Simulation summary

formula, space group, system, method, result
tetragonal Ir2PtNi intermetallic, P4/mmm, -, DFT (PBEsol), electronic density of states near the Fermi level (within about 0.2 eV) 1.234 states/eV per atom; average band velocity magnitude at EF 3.672 10⁵ m/s; Voigt–Reuss–Hill shear modulus 149.4 GPa; E_Hill 388.3 GPa; energy relative to the I-4m2 phase 76.71 meV per atom; νH 0.300
monoclinic MnFe4 intermetallic, C2/m, -, r2SCAN meta-GGA, electronic density of states near the Fermi level (within about 0.2 eV) 1.062 states/eV per atom; electron spin polarization in an energy window around EF -1.71 %; highest spin moment of any atom 2.852 Bohr magnetons
hexagonal PtNi7 intermetallic, P-6m2, (0001) plane strained biaxially by +2.4%, r²SCAN+rVV10, electronic density of states near the Fermi level (within about 0.2 eV) 1.418 states/eV per atom; electron spin polarization in an energy window around EF -78.75 %; highest spin moment of any atom 0.840 Bohr magnetons
orthorhombic MgZrPt4Ga2 intermetallic, Amm2, -, optPBE-vdW, electronic density of states near the Fermi level (within about 0.2 eV) 0.355 states/eV per atom